Calculated properties

formula & symmetry & system & method & remark & E_form [eV] \\
\hline
Cs2 Li2 O4 Ti1 & P-1 & neutral lithium vacancy (4-fold site), 36-atom cell, from the pure elements & r2SCAN meta-GGA & - & 4.57 \\
V2WTa2C5 & R3m & neutral C vacancy (site 3 of 5), 40-atom cell, from the pure elements & r2SCAN meta-GGA & doubtful: the cells may differ in a second way, such as a distortion that only some of them made, so their differences needn't come from the stated change & 0.24 \\
B8 Sc1 V3 & P6/mmm & neutral vanadium antisite on the scandium site, 48-atom cell, from the pure elements & SCAN+rVV10 & doubtful: it includes the strain energy of another functional's geometry & 1.11 \\
Hf1 O6 Pb2 Ti1 & Cm & neutral oxygen vacancy (site 4 of 4), 30-atom cell, from the pure elements & HSE06 hybrid DFT & doubtful: it includes the strain energy of another functional's geometry & 5.32 \\
Ga1 Mn1 Ni1 Ru1 & F-43m & neutral ruthenium antisite on the gallium site, 32-atom cell, from the pure elements & r2SCAN meta-GGA & - & 2.20 \\
Ti2CoNi2Si10 & R-3m & neutral Ni vacancy, 45-atom cell, from the pure elements & GAM & doubtful: it includes the strain energy of another functional's geometry & 3.27 \\
Ge4 S1 Se3 & P2₁/m & neutral selenium vacancy (site 1 of 3), 32-atom cell, from the pure elements & HSE06 hybrid DFT & doubtful: it includes the strain energy of another functional's geometry & 2.37 \\
Ge1 Si2 Ti5 & Fmmm & neutral interstitial nitrogen atom, 32-atom cell, from the pure elements & DFT (PBEsol) & doubtful: it relaxed to a cell whose proportions differ from the given one's by over 8% & -1.35 \\
MgHg2Zn2S5 & R3m & neutral O interstitial, 30-atom cell, from the pure elements & SevenNet-l3i5+D3(BJ) (machine-learned potential) & - & -0.47 \\
Hf1 Pt1 Sc1 & Pnma & neutral platinum vacancy, 24-atom cell, from the pure elements & DFT (PBEsol) & - & 4.19 \\
Ga3AlPSb3 & Pmm2 & neutral Sb-on-Al antisite, 32-atom cell, from the pure elements & DFT-LDA & doubtful: it includes the strain energy of another functional's geometry & 1.59 \\
CsRhSe2 & R3m & neutral Cu interstitial, 28-atom cell, from the pure elements & DFT-LDA & doubtful: it includes the strain energy of another functional's geometry & 1.50 \\